Computed values

Task: estimate the r2SCAN result for a Zn atom (neighbours O at 1.87, 1.95, 1.98 and 1.99 Å; nearest metal Zn at 2.59 Å; 2.16 Å from the defect) at an O vacancy with one H 3.8 Å away (charge 0; as H on metal; the missing O was bonded to 2 In and 1 Zn; the metals nearest to the vacant site are Zn at 1.6 Å, Ga at 1.8 Å, Zn at 2.2 Å, Zn at 3.1 Å and In at 3.1 Å) in amorphous In-Ga-Zn oxide (In:Ga:Zn = 2:1:2) (remark: not checked against measurements; a learned potential made the glass; the isotropic part lacks core polarization; this form is never the stable one in HSE06).
Answer: isotropic HFCC of ⁶⁷Zn -10.9 MHz, smallest-magnitude principal value of the ⁶⁷Zn hyperfine tensor -10.4 MHz, intermediate-magnitude principal component of the zinc-67 hyperfine interaction -10.6 MHz and principal value of A(⁶⁷Zn) with the largest magnitude -11.6 MHz

Q: What does HSE06 on r2SCAN geometries give for a Zn atom (neighbours O at 1.88, 1.90 and 1.92 Å; nearest metal Ga at 3.08 Å; 2.07 Å from the defect) at an O vacancy with one H 2.1 Å away (charge 0; as H on metal; the missing O was bonded to 1 Ga and 3 Zn; the metals nearest to the vacant site are Ga at 1.7 Å, Zn at 2.1 Å, Zn at 2.4 Å, Zn at 2.4 Å and Zn at 3.3 Å) in amorphous gallium-zinc oxide (1:2 Ga:Zn) (remark: not checked against measurements; a learned potential made the glass; it may ionize in a larger cell; the isotropic part lacks core polarization; this form is never the stable one in HSE06)?
A: The isotropic HFCC of ⁶⁷Zn is 10.2 MHz, the smallest-magnitude principal value of the ⁶⁷Zn hyperfine tensor is 7.0 MHz, the intermediate-magnitude principal component of the zinc-67 hyperfine interaction is 8.5 MHz and the principal value of A(⁶⁷Zn) with the largest magnitude is 15.1 MHz.

Q: What does LAK on r2SCAN geometries give for a Zn atom (neighbours O at 1.94, 1.98, 2.14 and 2.19 Å; nearest metal Ga at 2.70 Å; 6.2 Å from the defect) at an O vacancy holding one H (charge 0; as H on metal; the missing O was bonded to 1 In, 2 Ga and 1 Zn; nearest metals Ga at 1.8 Å, Zn at 2.1 Å, In at 2.3 Å, Ga at 2.4 Å and In at 3.3 Å) in amorphous InGaZnO4 (remark: not checked against measurements; a learned potential made the glass; it may ionize in a larger cell; the isotropic part lacks core polarization; this form is never the stable one in HSE06)?
A: The isotropic HFCC of ⁶⁷Zn is 142 MHz, the smallest-magnitude principal value of the ⁶⁷Zn hyperfine tensor is 134 MHz, the intermediate-magnitude principal component of the zinc-67 hyperfine interaction is 136 MHz and the principal value of A(⁶⁷Zn) with the largest magnitude is 156 MHz.

Q: What does LAK on r2SCAN geometries give for a Zn atom (neighbours O at 1.93, 1.93 and 2.08 Å; nearest metal Zn at 2.64 Å; 1.68 Å from the defect) with the most spin in its sphere at an O vacancy with one H 2.3 Å away (charge 0; as H on metal; the missing O was bonded to 1 In and 3 Zn; the metals nearest to the vacant site are Zn at 1.7 Å, Zn at 1.8 Å, Zn at 1.8 Å, In at 2.3 Å and Ga at 3.6 Å) in amorphous indium gallium zinc oxide with an atomic ratio of In:Ga:Zn = 1:1:4 (remark: not checked against measurements; a learned potential made the glass; it may ionize in a larger cell; the isotropic part lacks core polarization; this form is never the stable one in HSE06)?
A: The isotropic HFCC of ⁶⁷Zn is 213 MHz, the smallest-magnitude principal value of the ⁶⁷Zn hyperfine tensor is 198 MHz, the intermediate-magnitude principal component of the zinc-67 hyperfine interaction is 204 MHz and the principal value of A(⁶⁷Zn) with the largest magnitude is 236 MHz.